First-principles data

At the r2SCAN+rVV10 level, a surface Al atom (bonded to 6 Ni and 3 Al, and to Cl of the adsorbate; 0.1 Å above the adsorbate-free surface's top heavy atom; one of 4 alike) beside intact adsorbed ZrCl4 on clean NiAl(110) (at a coverage of 1.08/nm²) shows a smallest bonded Al–Ni distance of 2.47 Å, a longest Al–Ni bond of 2.63 Å, an Al-Al bond length (min) of 2.87 Å, a longest Al–Al bond length of 3.00 Å and an Al–Cl bond length to the adsorbate of 2.54 Å.